HISS run on 4H-silicon carbide, titanium incorporated on the silicon sublattice adjacent to magnesium incorporated on the silicon sublattice, Si_h–Si_k site pair, M(q = +1) = 3 μ_B, M(q = 0) = 2 μ_B (remark: the spin is unsure; the pair isn't bound at some charges; this method missed its lab check) finished: (0/+) thermodynamic transition level above the valence band edge = 0.39 eV, (0/+) thermodynamic transition level below the conduction band edge = 3.29 eV
RPBE run on WC-type tantalum mononitride, nitrogen vacancy defect adjacent to carbon incorporated on the nitrogen sublattice, lowest-energy state along the hop path (remark: a rival form or path lies close; a doubtful electronic state; not checked against measurements) finished: relaxation volume = 1.0 Å3
r2SCAN+rVV10 run on hydrogenated amorphous silicon carbonitride (SiCN:H) with 21% H (modelled as Si46N32C26H28), reaction Si-N + HCl → Si-Cl + H-N of one molecule with one Si-N bond, at one 1.71 Å bond picked for a low transition state and as typical, with the attacked Si bonded to 1 H and 3 N, and the leaving N to 1 H and 2 Si at angles of 92° and 131° to the bond (remark: the glass is a bond-switching model; this glass's gap and easiest reactions may be those of defects; the attacked bond doesn't fully break) finished: ZPE-corrected minus uncorrected reaction energy (both measured from the free gas and the empty glass) = 0.17 eV
ωB97X-D3(BJ) run on initial complex formed between Nb(CH3O)5 and N2H4 in the gas phase before protolytic cleavage to Nb(NH2NH)(CH3O)4 and CH3OH, total electron spin 0 finished: relative entropy at 298 K and 1 bar (vs. separated reactants) = -177.3 J/(mol K), Hirshfeld charge of the first reactant fragment = -0.17 e
GGA-PBEsol run on α-cristobalite SiO2(101) with 4.9 single silanols per nm², band of the O-H stretch of hydrogen-bonded OH bonded to Si (one mode per cell) at the reacting site before the step O-MoCl4* + N2H4 → O-MoCl3(NHNH2)* + HCl (earlier: MoCl5 binds at O-H and loses Cl as HCl), 1.6 nm² cell (remark: not checked against measurements) finished: IR intensity per cell from the dynamic dipole normal to the surface = 81 km/mol
harmonic transition-state theory on rev-vdW-DF2 run on the reaction SiH4* → SiH3* + H* on Rh(211) precovered with 5.6 Cl per nm², 1.07 nm² cell (remark: this method missed its lab check on clean surfaces' barriers; any barrier to entering the layer is left out; no saddle, as the path falls straight to the products) finished: log10 of the reactive sticking coefficient at 300 °C, neglecting site blocking by the layer = -0.9
r²SCAN run on gallium zinc oxide (amorphous, 2 Ga per 1 Zn), O atom (bonded to 1 Ga and 2 Zn; 3.18 Å from the defect) at an O vacancy holding one H (charge +1; as H on metal; the missing O was bonded to 2 Ga and 1 Zn; nearest metals Ga at 1.8 Å, Zn at 2.1 Å, Ga at 2.7 Å, Ga at 3.6 Å and Ga at 3.6 Å) (remark: such values missed their lab check; a learned potential made the glass) finished: ¹⁷O quadrupolar coupling constant C_Q = 5.88 MHz, quadrupolar asymmetry = 0.38
r2SCAN+rVV10 run on substrate-free HfO2 film with a thickness of 6 cation layers, cut parallel to the (010) plane of the polar Pca21 crystal, c as the polar axis, uptake of 2 HF per surface in a 26 Å² cell (remark: not checked against measurements) finished: surface stress component parallel to the 5.04 Å lattice vector (positive = tensile) = -1.14 N/m, surface stress perpendicular to the 5.04 Å cell edge (tensile positive) = -0.21 N/m
r2SCAN+rVV10 run on a free-standing (-111) film of 6 cation layers cut from monoclinic (P21/c) HfO2, 2×1 cell, bare, doped with 2 La for Hf and 1 O vacancy per 87 Å² cell, dopants in the second cation layer (remark: not checked against measurements) finished: site-averaged lanthanum effective coordination number = 6.65, average La–ligand distance in the first coordination shell = 2.386 Å, mean Bader charge qB of lanthanum = 2.12 e, La–La NN distance = 3.61 Å, shortest La–vacancy distance d(La–V_O) = 1.71 Å, bond-vector change averaged over bonds far from the dopants = 0.02 Å
r2SCAN on HSE06 geometries run on β-silicon nitride, vanadium incorporated on the silicon sublattice, charge 0, spin 1/2, about Cs symmetry, nucleus: N with 2 Si at 1.72 Å and 1 V at 1.87 Å, 1.87 Å from the atom with the most spin finished: e²Qq/h (¹⁴N) = -1.58 MHz, N↑ − N↓ in the atom's Voronoi cell = 0.026 electrons
rev-vdW-DF2 run on NbBr5 adsorbed on Si-terminated NbSi2(10-12) precovered with 6.5 CH3 per nm², 1.53 nm² cell (remark: the surface itself rearranges; includes a transfer of charge that depends on the cell, and is probably overstated; it may split as it lands; may include a further rebuilding of the surface) finished: Bader net charge Q_ads = -0.50 e, adsorption-induced work function change = 1.16 eV, highest harmonic vibrational frequency of the adsorbate = 305 cm^-1
collision-limit rate theory on r2SCAN-D4//ωB97X-D3(BJ) run on protonolysis reaction WO(NH2)F3(g) + NH3(g) → WO(NH2)2F2(g) + HF(g) (remark: the same calculation in ωB97M-V missed its lab check on rates; no saddle was found, and the real rate may be far lower) finished: log10 rate constant (upper bound, cm3 molecule-1 s-1, 100 °C, high-P limit) = -17.2, log10 rate constant (upper bound, cm3 molecule-1 s-1, 200 °C, high-P limit) = -15.6, log10 rate constant (upper bound, cm3 molecule-1 s-1, 300 °C, high-P limit) = -14.6, log10 rate constant (upper bound, cm3 molecule-1 s-1, 400 °C, high-P limit) = -13.8
rev-vdW-DF2 on r2SCAN+rVV10 geometries run on a-GeO2, one HF molecule, at one cell's bottleneck, in a ring of 9 Ge and 9 O atoms, centred 2.08 Å from the nearest atom of the undisturbed glass, closest contact H to O 2.19 Å (remark: not checked against measurements; a learned potential made the glass) finished: gas permeation barrier, taken as the maximum insertion energy along the easiest path through the glass with respect to the free gas = -0.05 eV, diffusion activation energy ED (maximum along the most favourable pathway through the glass, measured from the most stable site) = 0.60 eV
binary-encounter-Bethe (BEB) theory on G0W0 levels//ωB97X-D3(BJ) run on gaseous Y(vinyl)Cl2, name: dichloro(vinyl)yttrium (remark: not checked against measurements) finished: total electron-impact ionization cross section Q_ion(100 eV) = 15.9 Å², total electron-impact ionization cross section Q_ion(200 eV) = 12.2 Å², total electron-impact ionization cross section Q_ion(500 eV) = 7.02 Å², total electron-impact ionization cross section Q_ion(1000 eV) = 4.22 Å²
r2SCAN+rVV10 run on Zn+Hf co-substituted rocksalt Al0.67Sc0.33N (cation-site fractions: 2.08% Zn, 2.08% Hf), stress-free, Al30Sc16HfZnN48 SQS supercell, one configuration finished: ECN(Al) = 5.8, mean interatomic distance from Al to its bonded neighbors = 2.074 Å, ECN(Sc) = 5.9, mean interatomic distance from Sc to its bonded neighbors = 2.165 Å, ECN(Zn) = 5.8, mean interatomic distance from Zn to its bonded neighbors = 2.171 Å
r²SCAN run on indium gallium oxide (amorphous, 1 In per 2 Ga), O atom (bonded to 2 In and 1 Ga; 3.94 Å from the defect) at interstitial H (charge +1; as a hydroxyl; nearest metals In at 2.5 Å, In at 2.5 Å, In at 2.7 Å, Ga at 2.7 Å and Ga at 2.7 Å) (remark: such values missed their lab check; a learned potential made the glass) finished: ¹⁷O quadrupolar coupling constant C_Q = 3.89 MHz, quadrupolar asymmetry = 0.72